Calculated properties

Formula; Space group; System; Method; Remark; Result
GaInAu2Te4; #23; -; r2SCAN; -; "shear modulus μ 11 GPa; elastic modulus 27 GPa"
Cd2PI; #122; -; r2SCAN+rVV10; -; magnetization M 0.00 Bohr magnetons per atom
CoSi3; #164; -; r2SCAN; -; cell volume per atom 13.6 Å^3/atom
CdSbAs; #24; -; HSE06; -; calculated lowest direct bandgap 1.28 eV
Al2ZnCa4Si3Te2; #194; temperature: 300; r2SCAN; -; "r2SCAN BTE 4ph share of heat-carrying phonon scattering at T = 300 K 6.5 %; Λ at κ_cum/κ_L = 0.5 (r2SCAN phonon BTE, 300 K) 28.4 nm"
Re2MoTi; #160; -; r2SCAN; -; "plasma frequency anisotropy ω_p,mid/ω_p,max along the principal axes 1; solar absorptance of a flat surface 35 %; visible light transmittance of a film 10 nm thick 16 %; −Re(ε)/Im(ε) at a wavelength of 633 nm 0.03; optical reflectivity at a wavelength of 633 nm 60 %; reflectivity difference ΔR between polarisations at λ = 633 nm 0 points"
MoTa2SnTeSe2S3; #2; -; r2SCAN; -; formation energy from the elements -0.84 eV/atom
NbTaC; #156; spin-orbit: if heavy; the bands' velocities (r2SCAN, with PBEsol's spin-orbit correction); -; intraband plasma energy at the r2SCAN level 2.89 eV
CaB2C16; #65; -; r2SCAN, at 300 K with vibrations; -; equilibrium volume at 300 K (r2SCAN + phonons) 11.77 Å^3/atom
InPt5As; #123; -; r2SCAN; -; "electron-phonon resistivity at 300 K along the direction of highest conductivity 11.67 μΩ·cm; maximum-to-minimum directional resistivity ratio 1.56; Ziman resistivity ρ_e-ph at T = 77 K (r²SCAN) 3.08 μΩ·cm; temperature coefficient of the phonon-limited resistivity at 300 K in r2SCAN 0.347 % per K; Drude momentum relaxation time at T = 300 K calculated with r²SCAN 35.4 fs; intraband plasma energy at the r2SCAN level 3.00 eV"
CuGaSi2As4; Pc; (010) surface; r2SCAN; -; ionization energy 5.02 eV
ZnGaPS; R3m; -; HSE06 with spin-orbit coupling where it matters, over all directions; -; electron effective mass m* 0.36 m_e
GaZn2CuTe4; #121; -; r2SCAN; -; formation energy from the elements -0.45 eV/atom
Li5MgZnAs3; P3m1; -; r2SCAN; -; E_compound − E_competing phases 24 meV per atom
Sn2In6Cd2AsP9; #3; -; r2SCAN+rVV10; -; magnetization M 0.00 Bohr magnetons per atom
half-Heusler RuTaSb; -; gap: HSE06, wavelength: 365, period: 100, width: 30, height: 150; an index that was given by hand; a lower bound, with an index that was given by hand; wire-grid polarizer extinction ratio at 365 nm 67.6 dB